Task: estimate the HSE06 ΔSCF on r2SCAN geometries result for a pair made of a S substitutional on O and a Lu substitutional on Hf (S(O)–Lu(Hf)) in m-hafnium oxide (charge +3, on the O site with 3 Hf at 2.04 to 2.14 Å, atom: O with 1 S at 1.58 Å, 1 Hf at 2.21 Å and 1 Lu at 2.33 Å, 1.6 Å from the defect) (remark: such values missed their lab check).
Answer: core-level O 1s binding-energy shift (relative to the same site in the perfect crystal) 3.28 eV and core-level O 1s binding-energy shift (relative to the mean over O's sites in the perfect crystal) 3.02 eV

Task: estimate the PBEsol result for randomly distributed substitutional Sn on Rh sites in cubic rhodium (Fm-3m) (defect-to-lattice-site ratio 12.0:100).
Answer: shortest distance from Sn to the nearest Sn 2.81 Å, shortest distance from Sn to the nearest Rh 2.60 Å and shortest distance from Rh to the nearest Rh 2.59 Å

Task: estimate the HSE06 on r2SCAN geometries result for an O atom (bonded to 1 In, 1 Ga and 2 Zn; 3.83 Å from the defect) at interstitial H (charge -1; as a hydroxyl; nearest metals Ga at 2.6 Å, Ga at 2.7 Å, In at 2.9 Å, Ga at 3.0 Å and Ga at 3.4 Å) in amorphous InGaZnO4 (a-InGaZnO4) (remark: such values missed their lab check; a learned potential made the glass; metals trap two of the electrons, and in HSE06 such forms are almost never as stable as charge +1; includes a lasting rearrangement of the glass).
Answer: quadrupole coupling C_Q of ¹⁷O 3.93 MHz

Task: estimate the HSE06 result for interstitial O near the a-Al2O3/a-In3GaZn2O8 interface (interface 1, depth 5.6 Å into a-Al2O3, CN(Al) = 1 and CN(O) = 1 for charge 0, CN(Al) = 3 for charge -2) (remark: one site in one model; this method missed its lab check).
Answer: transition level above valence band of amorphous In3GaZn2O8 (0/-2) 2.05 eV, transition level below conduction band of amorphous In3GaZn2O8 (0/-2) 0.21 eV, transition level above valence band of amorphous Al2O3 (0/-2) 2.16 eV and transition level below conduction band of amorphous Al2O3 (0/-2) 3.28 eV

Task: estimate the PBE0-D3(BJ) on r2SCAN+rVV10 geometries result for the reaction Si-O + HF → Si-F + H-O of one molecule with one Si-O bond in amorphous CaMgSi2O6 (lowest found in a search over such bonds) (remark: barely checked against measurements; a learned potential made the glass; probably about 0.2 eV too low, to judge by coupled cluster on molecules; the search is unsure in glasses with a metal; the molecule may have easier ways to react; the attacked bond doesn't fully break).
Answer: transition-state energy (relative to the free gas and the empty glass) -0.33 eV

Q: What does DD-r2SCAN + one-dimensional multiphonon theory with HSE06 coupling give for a Ga interstitial (Ga(i)) in zincblende gallium phosphide (total magnetization (μB): 0 for q = +3, 1 for q = +2) (remark: other routes probably dominate; such values missed their lab check badly, and real capture can be far faster)?
A: The direct multiphonon capture cross-section at 300 K (hole capture at charge +2) is 4.4e-22 cm².

Task: estimate the r2SCAN result for Zn2SnO4 (P4122) with W at 3.1×10²¹ cm⁻³ on 25% of Sn sites (periodic array of neutral dopants, at the undoped r2SCAN lattice, site symmetry 2) (remark: not checked against measurements).
Answer: mean nearest-neighbor distance of W 2.049 Å, shortest nearest-neighbor distance of W 1.986 Å, longest nearest-neighbor distance of W 2.092 Å, displacement of W from the lattice site 0.00 Å, magnetic moment per dopant 1.95 μB and mean nearest-neighbor distance of the replaced atom in the undoped host 2.076 Å

Task: estimate the r2SCAN+rVV10 result for the reaction N-H* + Ti(NMe2)4 → N-Ti(NMe2)3* + HNMe2 (first ligand exchange) on NH2/H-terminated AlN(10-10) (one NH2 per surface Al, one H per surface N) (0.93 nm² supercell) (remark: other bonds change too).
Answer: zero-point correction to the activation barrier (from the adsorbed state) 0.00 eV, zero-point correction to the transition-state energy (relative to the separated reactants) 0.01 eV and zero-point correction to the reaction energy (from the separated reactants to the separated products) 0.07 eV

Q: What does r2SCAN-D4//ωB97X-D3(BJ) give for an intermediate local minimum on the potential energy surface of the gas-phase protolysis MoO(NH2)2Cl2 + NH3 → MoO(NH2)3Cl + HCl (on the singlet surface, old H-N bond retained and new Mo-N bond formed, other reacting bonds absent) (remark: not checked against measurements)?
A: The enthalpy at 298 K relative to the separated reactants is 2.0 kJ/mol.

Q: What does ωB97X-D3(BJ) give for the product complex of the gas-phase ligand exchange Ti(CH3CH(CH3)O)4 + Al(CH3)3 → Ti(CH3CH(CH3)O)3(CH3) + Al(CH3CH(CH3)O)(CH3)2 (calculated as a singlet)?
A: The Ti-O distance (bond that the reaction breaks) is 2.04 Å, the Ti-O Mayer bond order (bond that the reaction breaks) is 0.42, the Al-C distance (bond that the reaction breaks) is 4.01 Å, the Al-C Mayer bond order (bond that the reaction breaks) is 0.00, the Ti-C distance (bond that the reaction forms) is 2.08 Å and the Ti-C Mayer bond order (bond that the reaction forms) is 1.17.

Task: estimate the optB88-vdW//rev-vdW-DF2 result for the reaction CoCp(CO)2* → Co(CO)2* + (Cp)* on Si-terminated CoSi2(111) precovered with 2.0 (Cp) per nm² (surface cell area 1.49 nm²) (remark: the same calculation in rev-vdW-DF2 missed its lab check on clean surfaces' barriers; the layer rearranges into a higher form than its reference, and a lower one may exist; the search may have missed a lower arrangement of the layer; any barrier to entering the layer is left out; DFT didn't follow the whole path).
Answer: energy of the transition state relative to the gas-phase reactant -0.30 eV

Q: What does r2SCAN on HSE06 geometries give for a pair made of a Ti substitutional on Hf and a C substitutional on O (Ti(Hf)–C(O)) in ordered Hf0.5Zr0.5O2 (Pc) (polar orthorhombic phase, Hf and Zr in alternate (001) planes, charge -1, spin 1/2, on the O site with 2 Hf and 1 Zr at a mean 2.11 Å, about C1 symmetry, nucleus: Zr with 6 O at 2.03 to 2.32 Å and 1 C at 2.27 Å, 2.27 Å from the atom with the most spin) (remark: not checked against measurements; this charge is never the stable one)?
A: The quadrupole coupling eQVzz/h of ⁹¹Zr is 18.1 MHz.

Q: What does r2SCAN with a full core hole give for an O atom (of a hydroxyl; neighbours In at 2.07 Å (which has 5 O), In at 2.14 Å (6 O); H at 0.976 Å; 0.98 Å from the defect) at interstitial H (charge +1; as a hydroxyl; nearest metals In at 2.6 Å, Ga at 2.6 Å, In at 2.8 Å, In at 3.1 Å and In at 3.1 Å) in In-Ga-Zn oxide (amorphous, 3:2:1 metal atomic ratio) (smeared by 1 eV, energy axis anchored to the peak position measured for ZnO) (remark: such values missed their lab check; a learned potential made the glass; includes a lasting rearrangement of the glass)?
A: The onset of the O K-edge absorption (where the cross-section reaches 0.25 Mb) is 533.03 eV, the centroid of the O K-edge absorption (over 528 to 548 eV) is 539.33 eV, the peak energy of the O K-edge absorption (1st of 2 peaks) is 538.5 eV and the peak energy of the O K-edge absorption (2nd of 2 peaks) is 546.4 eV.

Task: estimate the r2SCAN ΔSCF on r2SCAN+rVV10 geometries result for a Hf atom (bonded to 4 I, and to Ge of the surface) of intact adsorbed HfI4 on bare Ge(100) in the p(2×2) buckled-dimer reconstruction (θ = 0.78 nm⁻²) (remark: not checked against measurements; less sure, as electrons probably drifted into a level that the hole pulls down; less sure for a transition metal in a compound).
Answer: core-level Hf 4f7/2 binding-energy shift (relative to Hf bonded to 4 I in gaseous HfI4) -1.80 eV and final-state (screening) part of the Hf 4f7/2 shift (relative to Hf bonded to 4 I in gaseous HfI4) -2.04 eV

Task: estimate the r2SCAN result for wurtzite AlN with Sb on 8.33% of the cation sites (stress-free, one quasi-random Al44Sb4N48 cell, uniform polarization reversal through the layered hexagonal structure) (remark: not checked against measurements; an electronic state is unsure).
Answer: energy of the reversed state relative to the start, with the dopants left in place 0.9 meV per formula unit

Q: What does HSE06 on r2SCAN geometries give for a Zn atom (bonded to 4 O and 1 H; to 4 O without the defect; 1.86 Å from the defect) at interstitial H (charge -1; as H on metal; nearest metals Zn at 1.7 Å, Zn at 1.9 Å, Zn at 2.5 Å, Zn at 2.8 Å and Zn at 3.1 Å) in In-Ga-Zn oxide (amorphous, 2:1:3 metal atomic ratio) (remark: such values missed their lab check; a learned potential made the glass; usually not the lowest form at this charge; includes a lasting rearrangement of the glass)?
A: The quadrupole coupling C_Q of ⁶⁷Zn is 18.2 MHz.

Q: What does rev-vdW-DF2 give for Ru(dmbd) adsorbed on Al/Ru-terminated RuAl(110) (dmbd: 2,3-dimethylbutadiene)?
A: The net Bader charge on the adsorbate is -0.43 e, the work function change on adsorption (one adsorbate per 1.01 nm²) is -0.70 eV and the highest harmonic wavenumber of the adsorbate is 3125 cm-1.

Q: What does HSE06 on r2SCAN geometries give for an O atom (bonded to 2 Ga and 1 Zn; 2.64 Å from the defect) at an O vacancy holding two H (charge 0; as two H on metals; the missing O was bonded to 2 In, 1 Ga and 1 Zn; nearest metals Zn at 2.1 Å, In at 2.2 Å, Ga at 2.3 Å, In at 2.4 Å and In at 3.3 Å) in In-Ga-Zn oxide (amorphous, 1:2:1 metal atomic ratio) (remark: such values missed their lab check; a learned potential made the glass)?
A: The quadrupole coupling C_Q of ¹⁷O is 6.26 MHz.

Q: What does r2SCAN with semicore states give for an O atom (bonded to 4 In at 2.09 to 2.34 Å) in amorphous InZnO_x (In/Zn = 5/1) (pristine, quenched model 3) (remark: such values missed their lab check; a learned potential made the glass)?
A: The quadrupole coupling C_Q of ¹⁷O is 2.57 MHz.

Task: estimate the r2SCAN result for Ru diffusion along the coincidence interface of Cu(111) with bcc Ta(110) (14:10 coincidence cell, rotation angle 10.2°, Ta strained by 3.1% and -2.7%) (remark: this method missed its lab check; an idealized interface).
Answer: energy of the substitutional Ru above the most stable state of Ru there 0.00 eV

Q: What does HSE06 (partly with r2SCAN force constants) + T-matrix and Boltzmann transport give for La on Si's site in 4H-SiC (P63mc) (4H polytype, quasi-cubic (k) Si site, neutral, 1 unpaired electron, 1e20 defects/cm³) (remark: the same calculation in r2SCAN missed its lab check; leaves out scattering by the defect's spin or reorientation; from a small supercell, whose images affect the defect strongly; the force constants are rough)?
A: The mean phonon-defect scattering rate from the force-constant change alone (2 THz) is 1.8 ns⁻¹, the mean phonon-defect scattering rate from the force-constant change alone (3 THz) is 20 ns⁻¹, the mean phonon-defect scattering rate from the force-constant change alone (4 THz) is 320 ns⁻¹, the mean phonon-defect scattering rate from the force-constant change alone (6 THz) is 200 ns⁻¹, the mean phonon-defect scattering rate from the force-constant change alone (8 THz) is 120 ns⁻¹ and the mean phonon-defect scattering rate from the force-constant change alone (12 THz) is 77 ns⁻¹.

Q: What does RPBE//rev-vdW-DF2 give for Ir(MeCp)(cod) adsorbed on Ir(111) precovered with 7.4 O per nm² (1.61 nm² cell, cod: 1,5-cyclooctadiene) (remark: the same calculation in rev-vdW-DF2 missed its lab check on clean surfaces; includes a transfer of charge that depends on the cell, and is probably overstated)?
A: The adsorption energy (negative if bound) is 0.19 eV.

Q: What does LAK ΔSCF on r2SCAN geometries give for an O atom (neighbours Ga at 1.86 Å (which has 4 O), In at 2.05 Å (5 O), In at 2.16 Å (5 O)) in amorphous In-Ga-Zn oxide (In:Ga:Zn = 1:4:1) (defect-free, quenched sample 7) (remark: not checked against measurements; a learned potential made the glass)?
A: The core-level O 1s binding-energy shift (relative to its element's mean in the defect-free film) is 0.05 eV.

Q: What does RPBE on r2SCAN geometries give for K interstitial in a-Ir45Ta55 (initially placed in the largest voids and relaxed, averaged over sites) (remark: not checked against measurements; a learned potential made the glass)?
A: The solution energy (against bulk K) is 5.09 eV and the solution energy at the easiest hop's saddle (against bulk K) is 7.27 eV.

Task: estimate the r2SCAN+rVV10 result for the band of the symmetric C-H stretch of CH3 bonded to Si (3 modes per cell) at the reacting site after the step SiMe3(NMe2) → SiMe3* + NMe2* on bare Au(111) (1.2 nm² cell) (remark: the real surface's full reconstruction is left out; the product may have lower forms).
Answer: mean length of the stretching bonds 1.096 Å and Cartesian force constant between the bond's two atoms (along the bond) 29.6 eV/Å²

Q: What does r2SCAN give for a Ga atom (bonded to 4 O; 2.93 Å from the defect) at an O vacancy holding one H (charge -1; as H on metal; the missing O was bonded to 3 Ga; nearest metals Ga at 1.9 Å, Ga at 2.0 Å, Ga at 2.5 Å, Ga at 2.9 Å and Zn at 3.0 Å) in amorphous GaZnO_x (Ga/Zn = 5/1) (remark: such values missed their lab check; a learned potential made the glass; metals trap two of the electrons; includes a lasting rearrangement of the glass)?
A: The quadrupole coupling C_Q of ⁷¹Ga is 11.6 MHz and the field-gradient asymmetry η is 0.47.

Q: What does harmonic transition-state theory on RPBE//rev-vdW-DF2 give for the reaction CO2* → CO* + O* on Ni/Si-terminated NiSi(111) precovered with 8.6 CO per nm² (1.16 nm² cell) (remark: the layer rearranges into a higher form than its reference, and a lower one may exist; the reactant is unbound in this method, so this means little)?
A: The log10 of the forward rate constant in s⁻¹ (200 °C) is 8.4, the log10 of the forward rate constant in s⁻¹ (300 °C) is 9.2 and the log10 of the forward rate constant in s⁻¹ (400 °C) is 9.8.

Q: What does r2SCAN give for Si at a Σ = 7 (321)[-111] symmetric tilt boundary in BCC W (solute coverage of one atom per 0.94 nm²) (remark: not checked against measurements)?
A: The free-surface segregation energy from a substitutional site in bulk W (negative if bound) (solute at its most stable site on either fracture surface) is -2.30 eV.

Task: estimate the PBE0-D3(BJ)//ωB97X-D3(BJ) result for gas-phase abstraction from Zn(C2H5)2 by atomic oxygen to form Zn(CH3CH)(C2H5) and OH (remark: the same calculation in ωB97M-V missed its lab check on activation energies; the saddle lies below the separated products).
Answer: activation enthalpy at 298 K (from separated reactants, triplet path) -109.5 kJ/mol

Task: estimate the r2SCAN result for an O atom (bonded to 1 Ga and 3 Zn; 3.34 Å from the defect) at an O vacancy (charge +2; the missing O was bonded to 2 Ga and 2 Zn; nearest metals Zn at 2.1 Å, Ga at 2.5 Å, Zn at 2.5 Å, Ga at 3.3 Å and Ga at 3.3 Å) in In-Ga-Zn oxide (amorphous, 1:3:6 metal atomic ratio) (remark: such values missed their lab check; a learned potential made the glass; includes a lasting rearrangement of the glass).
Answer: quadrupole coupling C_Q of ¹⁷O -2.11 MHz and field-gradient asymmetry η 0.75

Q: What does r2SCAN ΔSCF on HSE06 geometries give for an O atom (bonded to 3 Hf at 1.95 to 2.78 Å; 2.6 Å from the defect's centre; 7.2 Å into the amorphous HfO2 from the interface) at an O vacancy (charge +2; 5.3 Å into the amorphous HfO2 from the interface) in a stack of Si(001) with an overlayer of HfO2 (remark: atoms' shifts narrowly missed their lab check; one small model of the interface; includes a wider rearrangement of the stack; atoms move off their sites; the defect has rebonded away from its first site; not converged with the cell's size)?
A: The core-level O 1s binding-energy shift (relative to the mean line inside the amorphous HfO2 without the defect) is 0.02 eV.

Task: estimate the r2SCAN on r2SCAN+rVV10 geometries result for a Si atom (in C2H7NSi; bonded to H and N, and to 2 O of the surface) of the adsorbed product of the step O-H* + O-SiH(NMe2)2* → (O)2SiH(NMe2)* + HNMe2 (earlier: SiH(NMe2)3 binds at O-H and loses NMe2 as HNMe2) on (0001)-oriented α-Al2O3 with its surface hydroxylated to 15.3 bridging OH per nm² (θ = 0.73 nm⁻²) (remark: the product may have lower forms).
Answer: Bader charge of Si (ground state) 3.04 e, Bader charge of Si (with the core hole, counting its charge) 2.90 e and adsorbate's gain of Bader electrons with the core hole (which overstates the charge transfer) 0.48